First-principles data

With rev-vdW-DF2, we obtain for NH<sub>2</sub> adsorbed on NH-precovered Ir(211) with 9.1 NH per nm² (1.09 nm² cell) (remark: the layer rearranges into a higher form than its reference, and a lower one may exist) a minimum adsorbate–surface N–Ir distance of 2.08 angstrom and an adsorbate N–H bond length of 1.02 angstrom.